DFT results

4H-SiC (P63mc), interstitial Cr, 4H polytype, charge +1, 1 unpaired electron, no free-carrier scattering, 1e20 defects/cm³; HSE06 (partly with r²SCAN force constants) + T-matrix and Boltzmann transport (remark: the same calculation in r2SCAN missed its lab check on dopants that give free carriers; the defect's scattering is probably a little low; leaves out scattering by the defect's spin or reorientation); mean phonon-defect scattering rate from the force-constant change alone (2 THz): 0.038 ns⁻¹; mean phonon-defect scattering rate from the force-constant change alone (3 THz): 0.21 ns⁻¹; mean phonon-defect scattering rate from the force-constant change alone (4 THz): 0.73 ns⁻¹; mean phonon-defect scattering rate from the force-constant change alone (6 THz): 5.2 ns⁻¹; mean phonon-defect scattering rate from the force-constant change alone (8 THz): 60 ns⁻¹; mean phonon-defect scattering rate from the force-constant change alone (12 THz): 110 ns⁻¹
β-Ga2O3, Fe interstitial (Fe_i), q = +3, S = 5/2, without phonon–carrier scattering, n_def = 1×10²⁰ cm⁻³; HSE06 (partly with r²SCAN force constants) + T-matrix and Boltzmann transport (remark: the same calculation in r2SCAN missed its lab check on dopants that give free carriers; the defect's scattering is probably a little low; leaves out scattering by the defect's spin or reorientation; rough, as a distortion around the defect is nearly unstable); mean phonon-defect scattering rate from the force-constant change alone (1.5 THz): 44 ns⁻¹; mean phonon-defect scattering rate from the force-constant change alone (2 THz): 190 ns⁻¹; mean phonon-defect scattering rate from the force-constant change alone (3 THz): 220 ns⁻¹; mean phonon-defect scattering rate from the force-constant change alone (4 THz): 170 ns⁻¹; mean phonon-defect scattering rate from the force-constant change alone (6 THz): 190 ns⁻¹
wurtzite AlN (P6_3mc, no. 186), Au-for-Al substitution (AuAl), charge q = 0, 2S = 2, n_def = 1×10²⁰ cm⁻³; r²SCAN + T-matrix and Boltzmann transport (remark: this method missed its lab check; leaves out scattering by the defect's spin or reorientation; rough, as its electronic state depends on the k-points); mean phonon-defect scattering rate from the force-constant change alone (2 THz): 2.6 ns⁻¹; mean phonon-defect scattering rate from the force-constant change alone (3 THz): 41 ns⁻¹; mean phonon-defect scattering rate from the force-constant change alone (4 THz): 180 ns⁻¹; mean phonon-defect scattering rate from the force-constant change alone (6 THz): 160 ns⁻¹; mean phonon-defect scattering rate from the force-constant change alone (8 THz): 120 ns⁻¹; mean phonon-defect scattering rate from the force-constant change alone (12 THz): 120 ns⁻¹
monoclinic ZrO2, Fe-for-Zr substitution (FeZr), q = -1, S = 5/2, without phonon–carrier scattering, n_def = 1×10²⁰ cm⁻³; HSE06 (partly with r²SCAN force constants) + T-matrix and Boltzmann transport (remark: the same calculation in r2SCAN missed its lab check on dopants that give free carriers; the defect's scattering is probably a little low; leaves out scattering by the defect's spin or reorientation; the host's anharmonic force constants fit less well than usual); mean phonon-defect scattering rate from the force-constant change alone (1.5 THz): 4.4 ns⁻¹; mean phonon-defect scattering rate from the force-constant change alone (2 THz): 32 ns⁻¹; mean phonon-defect scattering rate from the force-constant change alone (3 THz): 76 ns⁻¹; mean phonon-defect scattering rate from the force-constant change alone (4 THz): 85 ns⁻¹; mean phonon-defect scattering rate from the force-constant change alone (6 THz): 74 ns⁻¹; mean phonon-defect scattering rate from the force-constant change alone (8 THz): 93 ns⁻¹
c-indium sesquioxide, Er atom occupying an In lattice site, In site with C2 symmetry, charge state +2, free-carrier scattering neglected, defect concentration 1 × 10²⁰ cm⁻³; PBEsol (partly with r²SCAN force constants) + T-matrix and Boltzmann transport (remark: the same calculation in r2SCAN missed its lab check on dopants that give free carriers; the defect's scattering is probably a little low); mean phonon-defect scattering rate from the force-constant change alone (0.5 THz): 0.093 ns⁻¹; mean phonon-defect scattering rate from the force-constant change alone (1 THz): 1.4 ns⁻¹; mean phonon-defect scattering rate from the force-constant change alone (1.5 THz): 7.3 ns⁻¹; mean phonon-defect scattering rate from the force-constant change alone (2 THz): 26 ns⁻¹; mean phonon-defect scattering rate from the force-constant change alone (3 THz): 78 ns⁻¹; mean phonon-defect scattering rate from the force-constant change alone (4 THz): 76 ns⁻¹
wurtzite GaN, Cu-for-Ga substitution (CuGa), charge q = 0, 2S = 2, n_def = 1×10²⁰ cm⁻³; r²SCAN + T-matrix and Boltzmann transport (remark: this method missed its lab check; leaves out scattering by the defect's spin or reorientation; rough, as its electronic state depends on the k-points); mean phonon-defect scattering rate from the force-constant change alone (1 THz): 0.28 ns⁻¹; mean phonon-defect scattering rate from the force-constant change alone (1.5 THz): 1.5 ns⁻¹; mean phonon-defect scattering rate from the force-constant change alone (2 THz): 5.2 ns⁻¹; mean phonon-defect scattering rate from the force-constant change alone (3 THz): 33 ns⁻¹; mean phonon-defect scattering rate from the force-constant change alone (4 THz): 66 ns⁻¹; mean phonon-defect scattering rate from the force-constant change alone (6 THz): 38 ns⁻¹
ZnTe (F-43m), Al on Zn's site, charge +1, no free-carrier scattering, 1e20 defects/cm³; HSE06 (partly with r²SCAN force constants) + T-matrix and Boltzmann transport (remark: the same calculation in r2SCAN missed its lab check on dopants that give free carriers; the defect's scattering is probably a little low); mean phonon-defect scattering rate from the force-constant change alone (0.5 THz): 0.014 ns⁻¹; mean phonon-defect scattering rate from the force-constant change alone (1 THz): 0.35 ns⁻¹; mean phonon-defect scattering rate from the force-constant change alone (1.5 THz): 5.5 ns⁻¹; mean phonon-defect scattering rate from the force-constant change alone (2 THz): 14 ns⁻¹
zinc indium gallium oxide ZnInGaO4 (R3m, no. 160), P-for-O substitution (PO), ordered cell, site: O (nearest neighbors 3 Ga, 1 Zn), charge state: -1, defect conc.: 1e20 cm^-3, carrier scattering excluded; HSE06 (partly with r²SCAN force constants) + T-matrix and Boltzmann transport (remark: the same calculation in r2SCAN missed its lab check on dopants that give free carriers; the defect's scattering is probably a little low; the real, disordered material conducts heat much less well); mean phonon-defect scattering rate from the force-constant change alone (0.5 THz): 0.17 ns⁻¹; mean phonon-defect scattering rate from the force-constant change alone (1 THz): 4.3 ns⁻¹
zinc-blende InP (F-43m, no. 216), K-for-In substitution (KIn), charge state -2, off-center K, free-carrier scattering neglected, defect concentration 1×10²⁰ cm⁻³; r²SCAN + T-matrix and Boltzmann transport (remark: this method missed its lab check on dopants that give free carriers; the defect's scattering is probably a little low); mean phonon-defect scattering rate from the force-constant change alone (0.5 THz): 0.33 ns⁻¹; mean phonon-defect scattering rate from the force-constant change alone (1 THz): 110 ns⁻¹; mean phonon-defect scattering rate from the force-constant change alone (1.5 THz): 99 ns⁻¹; mean phonon-defect scattering rate from the force-constant change alone (2 THz): 76 ns⁻¹; mean phonon-defect scattering rate from the force-constant change alone (3 THz): 53 ns⁻¹
diamond (C), substitutional La (LaC), 1 × 10²⁰ cm⁻³ neutral defects, each with 1 unpaired spin; PBEsol (partly with r²SCAN force constants) + T-matrix and Boltzmann transport (remark: the same calculation in r2SCAN missed its lab check; leaves out scattering by the defect's spin or reorientation; rough, as its electronic state depends on the k-points; the force constants are rough; sensitive to a small gap between the defect's levels); mean phonon-defect scattering rate from the force-constant change alone (4 THz): 1.2 ns⁻¹; mean phonon-defect scattering rate from the force-constant change alone (6 THz): 7.7 ns⁻¹; mean phonon-defect scattering rate from the force-constant change alone (8 THz): 38 ns⁻¹; mean phonon-defect scattering rate from the force-constant change alone (12 THz): 310 ns⁻¹; mean phonon-defect scattering rate from the force-constant change alone (16 THz): 190 ns⁻¹; mean phonon-defect scattering rate from the force-constant change alone (24 THz): 140 ns⁻¹
zinc-blende AlP, Ta-for-Al substitution (TaAl), q = +2, defect density 1×10²⁰ cm⁻³, without phonon-carrier scattering; r²SCAN + T-matrix and Boltzmann transport (remark: this method missed its lab check on dopants that give free carriers; the defect's scattering is probably a little low); mean phonon-defect scattering rate from the force-constant change alone (1 THz): 0.15 ns⁻¹; mean phonon-defect scattering rate from the force-constant change alone (1.5 THz): 0.83 ns⁻¹; mean phonon-defect scattering rate from the force-constant change alone (2 THz): 2.9 ns⁻¹; mean phonon-defect scattering rate from the force-constant change alone (3 THz): 20 ns⁻¹; mean phonon-defect scattering rate from the force-constant change alone (4 THz): 53 ns⁻¹; mean phonon-defect scattering rate from the force-constant change alone (6 THz): 64 ns⁻¹
beta-Si3N4 (P63/m), As on N's site, 6h N site, charge -2, As relaxed off the site, no free-carrier scattering, 1e20 defects/cm³; HSE06 (partly with r²SCAN force constants) + T-matrix and Boltzmann transport (remark: the same calculation in r2SCAN missed its lab check on dopants that give free carriers; the defect's scattering is probably a little low; this method makes the pure crystal's conductivity far too high); mean phonon-defect scattering rate from the force-constant change alone (2 THz): 0.83 ns⁻¹; mean phonon-defect scattering rate from the force-constant change alone (3 THz): 7.8 ns⁻¹; mean phonon-defect scattering rate from the force-constant change alone (4 THz): 21 ns⁻¹; mean phonon-defect scattering rate from the force-constant change alone (6 THz): 200 ns⁻¹; mean phonon-defect scattering rate from the force-constant change alone (8 THz): 220 ns⁻¹; mean phonon-defect scattering rate from the force-constant change alone (12 THz): 200 ns⁻¹